[r²SCAN+rVV10] orthorhombic MoRu2Ni in #44, (100)-oriented surface, film thickness 5.4 Å: density of states within about 0.2 eV of the Fermi energy = 1.349 states/eV per atom
[HSE06] K2MgCoH6 in P-3m1, (11-20) surface, 5.7 Å film: density of states within about 0.2 eV of the Fermi energy = 0.327 states/eV per atom
[r²SCAN+SOC] Sc6MoAs2 in P-62m, (10-10) surface, 12.6 Å film: density of states within about 0.2 eV of the Fermi energy = 0.759 states/eV per atom
[HSE06] tetragonal V2Pt3 in #139, (110)-oriented surface, film thickness 3.8 Å (remark: doubtful): density of states within about 0.2 eV of the Fermi energy = 0.936 states/eV per atom
[LDA] NaTiS2, slab cut parallel to the (11-20) plane, thickness of about 10 Å, with substitution of the outermost Na by K: density of states within about 0.2 eV of the Fermi energy = 0.420 states/eV per atom
[LDA] tetragonal Y2PdGa in #123: density of states within about 0.2 eV of the Fermi energy = 0.575 states/eV per atom, mean Fermi velocity ⟨vF⟩ = 4.048 10⁵ m/s
[HSE12s] ZrNbRuC in P-6m2: density of states within about 0.2 eV of the Fermi energy = 0.513 states/eV per atom
[vdW-DF2] SrPd2InSn, slab cut parallel to the (100) plane, slab thickness of about 9 Å, surface indexed in the ordered cell: density of states within about 0.2 eV of the Fermi energy = 0.623 states/eV per atom
[SOGGA] Ca4PdIn in C2/c, (001) surface, 11.2 Å film: density of states within about 0.2 eV of the Fermi energy = 0.642 states/eV per atom
[r²SCAN+rVV10] rhombohedral IrRh2CoAl4 in #166: density of states within about 0.2 eV of the Fermi energy = 0.360 states/eV per atom
[HLE17] Hf3RuZn2, slab cut parallel to the (110) plane, thickness of about 9 Å, with substitution of the outermost Ru by Os: density of states within about 0.2 eV of the Fermi energy = 0.701 states/eV per atom
[r²SCAN+rVV10] Nb2Mo2CN3 in P2/m: density of states within about 0.2 eV of the Fermi energy = 0.253 states/eV per atom